At the DFT (PBEsol) level, anti-site disordering in tantalum disilicide [P6222, #180] (long-range order parameter S = 0.76, with 1 fully ordered and 0 fully disordered) shows a shortest distance from Ta to the nearest Ta of 2.66 Å, a shortest distance from Ta to the nearest Si of 2.50 Å and a shortest distance from Si to the nearest Si of 2.36 Å.